{"formula": "CuMgAlSe3", "sg": "Cm", "xc": "hybrid DFT (HSE06)", "mean distance from the Mg site to its 4 nearest neighbours [Å]": 2.561}
{"formula": "Ti2Mo2AgCu3", "sg": "P4mm", "xc": "DFT (r2SCAN)", "calculated band gap [eV]": 0.0}